First-principles data

Calculations on neutral antisite Se on the Sn sublattice (next to 5 S and 1 Se) in a sheet of Sn3S4Se2 (supercell of 27 atoms) with rSCAN yield an EA of 5.1 eV.
Calculations on a (11-20) slab of CdK2Rb2P2 [R-3m] (8.7 Å thick film) with r2SCAN+D3(BJ) yield an EA of 2.2 eV.
With BEEF-vdW, we obtain for the (010) surface of SrLaAgSTe2 [Cmcm] (21.6 Å film) an EA of 3.2 eV.
Calculations on a (010) slab of monoclinic Cu2SiS3 (16.6 Å thick film) with LDA yield an EA of 4.8 eV.
Calculations on a (010) slab of YLaO4 [Cm] (7.9 Å thick film) with HISS yield an EA of 0.8 eV.
Calculations on the (110) surface of Ga2PBi [I-42d] (8.3 Å film) with MGGAC yield an EA of 3.9 eV.
With PBEsol, we obtain for the (010) surface of Zn2SeTe [Cm] (10.4 Å film) an EA of 3.7 eV.
With PBEsol, we obtain for a (11-20) slab of SmNa3Br6 [R-3] (3.7 Å thick film) an EA of 6.0 eV.